DFT results

1. YTaN2 (P63/mmc): hybrid DFT (HSE06) (remark: doubtful: it includes the strain energy of another functional's geometry) formation enthalpy -1.60 eV/atom
2. Cr₂Co (Fd3̄m): DFT-PBEsol DOS within ~0.4 eV of E_F 1.101 states/eV per atom